La5Bi3 [P63/mcm, No. 193]; PBEsol; electronic density of states near the Fermi level (within about 0.4 eV): 1.036 states/eV per atom
NbW3Se4Te4 [Pm, No. 6]; r2SCAN+rVV10 (remark: doubtful); electronic density of states near the Fermi level (within about 0.4 eV): 0.296 states/eV per atom
AlB2Sb3 [P3m1]; rev-vdW-DF2; electronic density of states near the Fermi level (within about 0.4 eV): 0.353 states/eV per atom
Ru2Si [Pnma, No. 62]; PBE; electronic density of states near the Fermi level (within about 0.4 eV): 0.771 states/eV per atom